zinc aluminate spinel [Fd3̄m] was studied in DFT (r2SCAN), where its calculated band gap equals 4.78 eV.